Calculated properties

r²SCAN + T-matrix and Boltzmann transport gives carbon vacancies in C (#227) (q = +2, n_def = 1 × 10²⁰ cm⁻³, no scattering by free carriers) (remark: this method missed its lab check on dopants that give free carriers; a lower structure may have been missed; this charge state may not be the stable one) a phonon heat conductivity at a temperature of 200 K of 1300 W/(m K), a phonon heat conductivity at a temperature of 400 K of 483 W/(m K) and a phonon heat conductivity at a temperature of 600 K of 386 W/(m K).

PBEsol at r²SCAN's lattice gives Si on C's site next to interstitial O in 4H-SiC (P63mc) (4H polytype, charge +2, C1 symmetry) a mean separation of the defect's oxygen atom from 3 neighbouring silicon atoms of 1.746 angstrom and a 2nd shortest Si–O bond length at the defect of 1.769 angstrom.

CCSD(T)//PBE0-D3(BJ) gives the gas-phase reaction CH2C(NH2)NH2 → CHCNH2 + NH3 (remark: not checked against measurements) an enthalpy of reaction at 298 K of 156.8 kJ/mol.

harmonic transition-state theory on rev-vdW-DF2 gives the reaction Mo((CH3)3CN)2(N(CH3)2)2* → Mo((CH3)3CN)2(N(CH3)2)* + N(CH3)2* on Mo(110) precovered with 9.1 O per nm² (surface cell area 1.75 nm²) (remark: this method missed its lab check on clean surfaces' barriers; the saddle has no imaginary mode on a rigid slab; may be too fast, as any rise to the separated fragments isn't counted) a base-10 logarithm of the reaction probability per incident gas molecule at 300 °C, if not blocked by the layer of 0.0.

r²SCAN+rVV10 gives a vacancy of Te beside a vacancy of Te in the same plane in free-standing monolayer 2H-WTe2 (remark: such values missed their lab check) a (+/0) thermodynamic transition level above the valence band edge of -0.15 eV, a (+/0) thermodynamic transition level below the conduction band edge of 1.33 eV, a position of the +1/0 defect transition level relative to E_vac of -5.03 eV, a (0/-) thermodynamic transition level above the valence band edge of 0.63 eV, a (0/-) thermodynamic transition level below the conduction band edge of 0.55 eV and a position of the 0/-1 defect transition level relative to E_vac of -4.25 eV.

transition-state theory on r²SCAN+rVV10 (no better than guessing on published processes) predicts that the initial uptake of tricarbonyl(trimethylenemethane)ruthenium after the inhibitor acetylacetone (enol) (100 Pa; a layer with a one-molecule gap in each cell wherever it stays) on clean Ru(0001) surface versus an a-TiO₂ surface with 4.1 OH groups per nm² (at 10 Pa precursor) (remark: this method missed its lab check on sticking probabilities; first steps on ideal surfaces, not a film's selectivity; one patch of a glass that a learned potential made; the limits are for a further step that takes 1 s or no time; this approach missed its lab check on selectivity; uptake on Ru(0001) is rough) has a lower limit of log_10[R_uptake(Ru(0001))/R_uptake(TiO₂)] at 150 °C of 9.5 and an upper limit of log10(R_Ru(0001)/R_TiO₂) for uptake at 150 °C of 13.3.

a mean-field microkinetic model on r²SCAN+rVV10//rev-vdW-DF2 (worse than guessing on published processes) predicts that thermal ALD of Ru on Ru(0001) from Ru(cymene)(tmm), then N2O (doses: 10 Pa for 2 s then 100 Pa for 10 s, with 5 s purges, cymene: p-cymene, tmm: trimethylenemethane) (remark: this model missed its lab check; the model has no sink for the precursor's carbon, so any that stays limits growth; self-limited growth) has a net GPC (Ru, 400 °C) of 1.5 atoms/nm².

harmonic transition-state theory on RPBE//rev-vdW-DF2 gives the reaction Ta((CH3)3CNH)N* → Ta((CH3)3CN)N* + H* on N-terminated ε-TaN(10-11) (remark: the barrier may be too low, as DFT didn't follow the whole path) a log10 k_fwd (s⁻¹) at 200 °C of 10.4, a log10 k_fwd (s⁻¹) at 300 °C of 11.0, a log10 k_fwd (s⁻¹) at 400 °C of 11.5 and a base-10 logarithm of the per-site reverse rate constant in s⁻¹ at 300 °C and unit coverages of 3.5.

r²SCAN gives BaTl2 (P63/mmc) (r2SCAN structure) a Sharvin conductance per unit area through the (0001) plane of 0.0536 ×10¹⁵ S/m², a Sharvin conductance per unit area through the (101̄0) plane of 0.0782 ×10¹⁵ S/m², a Sharvin conductance per unit area through the (112̄0) plane of 0.0786 ×10¹⁵ S/m² and a Sharvin conductance per unit area through the (101̄1) plane of 0.0742 ×10¹⁵ S/m².

HSE06-D3//r²SCAN+rVV10 predicts that SiH₄ adsorbed on the clean GaP(110) surface (non-dissociative adsorption, θ = 0.80 nm⁻²) (remark: the same calculation in r2SCAN+rVV10 missed its lab check) has an electronic adsorption energy ΔE_ads, exothermic negative of -0.49 eV.

r²SCAN+rVV10 gives the band of the rock of CH3 bonded to C (mixed with the wag of CH2 bonded to C and Si; C-C stretch of CH2 bonded to C and Si; the higher in wavenumber of 2 such; one mode per cell) at the reacting site after the step O-H* + Si(nPr)Cl3 → O-Si(nPr)Cl2* + HCl on α-cristobalite SiO₂(101) slab bearing 4.9 single silanols (≡Si-OH) per square nanometer of surface (cell area 1.6 nm²) (remark: not checked against measurements; the product may have lower forms) an absolute IR intensity A per cell (E-field perpendicular to the surface) of 0.4 km/mol.

rev-vdW-DF2 gives C–F bond scission of adsorbed CF to C* and F* on Ir(211) (remark: this method missed its lab check) an activation barrier relative to the adsorbed reactant of 1.04 eV.

PBE0-D3(BJ)//ωB97X-D3(BJ) gives an intermediate of the gas-phase silylation Ir(C2H4)2Cp + SiH4 → Ir(C2H4)2(SiH3) + CpH (singlet, whose only reacting bonds are the old Ir-C and the new Ir-Si) (remark: not checked against measurements) a relative enthalpy at 298 K (vs. separated reactants) of 37.7 kJ/mol.

r²SCAN-D4//ωB97X-D3(BJ) gives gaseous Si(vinyl)Cl (name: chloro(vinyl)silicon) (remark: not checked against measurements) a vertical IE of 8.67 eV, an adiabatic IP of 8.24 eV, a vertical electron affinity (VEA) of 1.07 eV, an adiabatic electron affinity of 1.37 eV and a VDE of the anion of 1.52 eV.

scalar-relativistic MP2 gives a free pair of neutral magnesium and iridium atoms (lowest potential curve found, separated-atom asymptote set to zero) (remark: not checked against measurements) a potential energy of interaction with the atoms 0.8 Å apart of 272.5 eV.

GGA-PBEsol predicts that an Au substitutional on Al (Au_{Al}) in sapphire (Al₂O₃) (charge state -2, Au relaxed off-center) has a length of each of the 3 shortest Au–O contacts, counting neighbors of Au and of its unrelaxed position of 2.07 angstrom, a longitudinal force constant between Au and each of the 3 nearest O atoms neighboring it or its starting site of 11.0 eV/Å², a length of the 4th to 6th shortest Au···O contacts among O atoms neighboring Au or its site before relaxation of 2.67 angstrom and an Au–O stretching force constant for the 4th to 6th nearest O among the neighbors of Au and of its initial site of 2.1 eV/Å².

LDA gives monoclinic (P21/c) ZrO2 with Al on 3.12% of the cation sites and Ta on 3.12% of the cation sites (stress-free, one quasi-random Zr30AlTaO64 cell) (remark: not checked against measurements) an energy difference from the polar Pca2_1 phase, E − E(Pca2_1) of -42.1 meV per formula unit.

PBE0-D3(BJ)//ωB97X-D3(BJ) gives gaseous MgCpBr (name: bromo(cyclopentadienyl)magnesium) (remark: not checked against measurements) a vertical IE of 9.02 eV, an adiabatic IP of 8.74 eV, an adiabatic electron affinity of 0.46 eV and a VDE of the anion of 1.30 eV.

r²SCAN-D4//PBE0-D3(BJ) gives the gas-phase reaction Hf(MeCp)2Me(OMe) + H2O → Hf(MeCp)Me(OH)(OMe) + MeCpH (remark: not checked against measurements; the barrier from the reactants' complex may be much higher) a one-step enthalpic barrier at 298 K, measured from the isolated reactants of 56.7 kJ/mol.

transition-state theory on optB88-vdW//r²SCAN+rVV10 gives tricarbonyl(trimethylenemethane)ruthenium adsorbed on amorphous Ta2O5 with 4.7 OH per nm² (1.27 nm² cell) (remark: not checked against measurements; one patch of a glass that a learned potential made; the slab has a lower form) an Arrhenius desorption activation energy of the intact molecule at 250 °C of 0.95 eV, a base-10 logarithm of the rate constant for desorption of the intact molecule in s⁻¹ at 150 °C of 6.1, a base-10 logarithm of the rate constant for desorption of the intact molecule in s⁻¹ at 250 °C of 8.3, a base-10 logarithm of the rate constant for desorption of the intact molecule in s⁻¹ at 350 °C of 9.8 and a base-10 logarithm of the rate constant for desorption of the intact molecule in s⁻¹ at 450 °C of 10.8.

ωB97M(2)//PBE0-D3(BJ) gives the gas-phase reaction RuF3 → RuF2 + F (remark: not checked against measurements; spin-orbit coupling is treated only roughly) a bond-breaking enthalpy at 298 K of 315.7 kJ/mol.

LAK on r²SCAN geometries gives an O atom (bonded to 4 Zn; 3.04 Å from the defect) at interstitial H (charge -1; as H on metal; nearest metals Zn at 1.6 Å, Zn at 1.7 Å, Ga at 2.7 Å, In at 2.9 Å and In at 3.3 Å) in a-InGaZnO₄ cooled at a rate of 3 × 10¹² K/s (remark: such values missed their lab check; a learned potential made the glass; usually not the lowest form at this charge) a C_Q(¹⁷O) of 1.13 MHz.

LC-ωPBE-D3(BJ)/SMD//B3LYP-D4 predicts that the aqueous cleavage of the Si-O bond of SiH2(OSiH3)-OSiH3 (a cluster model of hydrogen silsesquioxane) by H3PO4 (3 further explicit waters, etchant at 1 mol/L, associative path) (remark: this method missed its lab check) has a ΔG‡ at 25 °C (maximum rise in G from the reactants or any prior minimum) of 67.0 kJ/mol and a log10 of the Eyring rate constant per bond (s⁻¹) at 25 °C and 1 M etchant of 1.1.

LDA on r²SCAN+rVV10 geometries predicts that a shorted capacitor of polar (Pca21) Hf0.5Zr0.5O2 (001) between W(110) electrodes (8 cation planes thick, ordered alloy, bcc W strained to fit the film, abrupt single-domain model, polarization counted from cubic fluorite, with Nb in place of all the outermost cations and 1/2 O added for each outermost cation at its top interface, polarized away from the top interface) (remark: not checked against measurements) has an n-type Schottky barrier shift at the top interface with respect to the stoichiometric case of 0.12 eV.

ωB97M-V//r²SCAN+rVV10 predicts that SiBr₄/Si(100)-(2×1)-H (one H bonded to each dimer atom) (non-dissociative adsorption, θ = 0.85 nm⁻²) (remark: not checked against measurements) has an electronic adsorption energy ΔE_ads, exothermic negative of -0.47 eV.

r²SCAN+rVV10//rev-vdW-DF2 predicts that the reaction Ni₂(C₅H₅)₂(CO)₂(cr) = Ni₂(C₅H₅)₂(CO)₂(g) (molecular solid, space group P1̄, 4 f.u. per primitive cell, ordered approximation to the disordered crystal) (remark: the same calculation in rev-vdW-DF2 missed its lab check on differences between like compounds) has an energy of sublimation in the static-lattice approximation of 115.3 kJ/mol and a latent heat of sublimation at 298 K, estimated by subtracting 2RT from the static energy of 110.4 kJ/mol.

harmonic transition-state theory on r²SCAN+rVV10//rev-vdW-DF2 predicts that the loss of one H atom from adsorbed Ir(CH₂CHCH₂)₂ to the Al/Ir-terminated IrAl(110) surface, leaving Ir(CH₂CHCH₂)(CH₂CHCH)* and H* (remark: the same calculation in rev-vdW-DF2 missed its lab check on barriers) has a base-10 logarithm of the per-site reverse rate constant in s⁻¹ at 300 °C and unit coverages of 3.1.

CCSD(T)//ωB97X-D3(BJ) predicts that the gas-phase ion-pair formation e⁻ + Si(NH2)(OMe)2 → Si(NH2)(OMe)⁺ + OCH3⁻ + e⁻ (remark: not checked against measurements) has a thermochemical onset at 0 K of 9.66 eV.

r²SCAN gives V_{N}-mediated O_{N} diffusion in AlN (path: the lowest for long-range travel within one plane, charge +2) (remark: the pair may not be bound; a rival form or path lies close; a doubtful electronic state; not checked against measurements) a pressure derivative of the migration barrier, dE_m/dP of 2.2 Å3, a strain derivative of the migration barrier for biaxial strain in the (001) plane (tensile positive) of -59 meV/%, a smallest signed change in migration barrier per unit tensile strain over all orientations, uniaxial stress along [100] of -80 meV/% and a (∂E_m/∂ε)_max over orientations, uniaxial stress along [100], tension positive of 76 meV/%.

LAK on r²SCAN geometries predicts that an O atom (bonded to 4 In at 2.10 to 2.28 Å) in amorphous 2:1:2 indium-gallium-zinc oxide (pristine structure from quench run 2) (remark: such values missed their lab check; a learned potential made the glass) has a C_Q(¹⁷O) of -0.80 MHz.

PBEsol + Boltzmann transport with a constant relaxation time gives RbCu4S3 (P4/mmm) (r2SCAN structure) (remark: the same calculation in r2SCAN missed its lab check on Hall coefficients for a constant mean free path; so anisotropic that a polycrystal's value can lie far from the mean) a low-field Hall coefficient R_0 for H ∥ a at T = 295 K of 8.18 ×10⁻¹⁰ m³/C, a normal Hall coefficient at 295 K in a weak magnetic field parallel to c (negative for n-type conduction) of 3.04 ×10⁻¹⁰ m³/C and an orientation-averaged normal Hall coefficient at 295 K (low field, negative for n-type conduction) of 6.47 ×10⁻¹⁰ m³/C.

r²SCAN with semicore states predicts that an O atom (bonded to 2 Ga and 1 Zn at 1.83 to 1.98 Å) in amorphous 1:3:2 indium-gallium-zinc oxide (pristine structure from quench run 2) (remark: such values missed their lab check; a learned potential made the glass) has a C_Q(¹⁷O) of 3.92 MHz.